Task: estimate the SevenNet-0 (machine-learned potential) result for SrNiCuSi (No. 160).
Answer: incompressibility 68 GPa

Task: estimate the MACE-MPA-0 (machine-learned potential) result for Ag2HgGeO2Te2 (C2).
Answer: incompressibility 41 GPa

Q: What does HSE06 give for Ba2Au3Ge (No. 25)?
A: The incompressibility is 45 GPa.

Task: estimate the r²SCAN result for LaPd2Hg2 (No. 69).
Answer: incompressibility 89 GPa

Q: What does HSEsol give for YSc2GaC (No. 123)?
A: The incompressibility is 104 GPa.

Task: estimate the PBEsol result for Mg6InBi5 (No. 2).
Answer: incompressibility 41 GPa

Q: What does PBEsol give for ZrFe4SiGe (No. 65)?
A: The incompressibility is 209 GPa.

Q: What does PET-OMat-S (machine-learned potential) give for MgZnLa2Sn2 (Immm)?
A: The incompressibility is 52 GPa.

Task: estimate the PET-MAD-S 1.6+D3(BJ) (machine-learned potential) result for chalcopyrite AgInTe2.
Answer: incompressibility 43 GPa
Experimentally, it has a bulk modulus of 29.6 GPa (chalcopyrite).

Q: What does PET-MAD-S 1.6 (machine-learned potential) give for ScZrRuIn (No. 99)?
A: The incompressibility is 80 GPa.

Task: estimate the r²SCAN result for FeCo5Al4 (No. 123).
Answer: incompressibility 161 GPa

Task: estimate the rVV10 result for SnZnS2 (No. 8) (remark: doubtful: it relaxed to a cell whose proportions differ from the given one's by over 8%).
Answer: incompressibility 31 GPa

Q: What does PET-OMat-S (machine-learned potential) give for Y3AgPd2Si2Ge (Amm2)?
A: The incompressibility is 95 GPa.

Q: What does PBEsol give for SrCa3Pt (Pm-3m)?
A: The incompressibility is 30 GPa.

Q: What does HSE06 give for SrCaGa4 (No. 216)?
A: The incompressibility is 48 GPa.

Task: estimate the PBEsol result for Ta4RhCo (No. 124).
Answer: incompressibility 241 GPa

Task: estimate the HSE06 result for Zr4GaSi (No. 97).
Answer: incompressibility 122 GPa

Task: estimate the MACE-MPA-0 (machine-learned potential) result for K4ZnSb2 (R-3m).
Answer: incompressibility 13 GPa

Task: estimate the PET-OMat-S (machine-learned potential) result for Rh2Pt5 (No. 12).
Answer: incompressibility 235 GPa

Q: What does r²SCAN give for Ti4Pt2Si3Ge (No. 38)?
A: The incompressibility is 176 GPa.

Q: What does SevenNet-0 (machine-learned potential) give for Cs2BrClF12 (No. 148)?
A: The incompressibility is 12 GPa.

Task: estimate the SOGGA11 result for Be2Si2AsP3 (Pm).
Answer: incompressibility 95 GPa

Task: estimate the r²SCAN result for Nb4CrN5 (No. 87).
Answer: incompressibility 306 GPa

Task: estimate the PBEsol result for Mo2CoRh3Cu2 (No. 21) (remark: doubtful: it relaxed to a cell whose proportions differ from the given one's by over 8%).
Answer: incompressibility 268 GPa